Calculated properties

| Crystal | Space group | Case | Method | Voronoi spin population of the atom [electrons] |
|---|---|---|---|---|
| 4H-SiC | P63mc | vacant silicon site adjacent to an interstitial fluorine atom, 4H polytype, charge -2, spin 1/2, on the quasi-cubic site of Si, about Cs symmetry, nucleus: Si with 4 C at 1.86 to 1.89 Å, 4.55 Å from the atom with the most spin, mean of 2 alike | PBEsol on HSE06 geometries | 0.007 |
| diamond cubic Si | Fd-3m | Zn on Si's site, charge -1, spin 1/2, about Cs symmetry, nucleus: Si with 4 Si at 2.36 Å, 7.73 Å from the atom with the most spin, mean of 2 alike | r²SCAN on HSE06 geometries | 0.013 |
| quartz (SiO2) | P3221 | phosphorus-on-silicon substitution adjacent to a vacant silicon site, charge 0, spin 1/2, about C1 symmetry, nucleus: Si with 4 O at 1.60 to 1.62 Å, 3.59 Å from the atom with the most spin | HSE06 hybrid DFT | 0.000 |
| baddeleyite-type HfO2 | - | fluorine-on-oxygen substitution adjacent to a fluorine-on-oxygen substitution, charge -1, spin 1/2, on the O site with 3 Hf at a mean 2.08 Å and the O site with 3 Hf at a mean 2.08 Å, about C1 symmetry, nucleus: Hf with 5 O at 2.05 to 2.60 Å and 1 F at 2.23 Å, with the most spin | DD-PBE0 on HSE06 geometries | 0.340 |
| β-Si3N4 | - | nitrogen-on-silicon antisite defect, charge +2, spin 1/2, about Cs symmetry, nucleus: Si with 4 N at 1.72 to 1.73 Å, 1.72 Å from the atom with the most spin, the lower in isotropic coupling's size of 2 such | PBEsol on HSE06 geometries | 0.012 |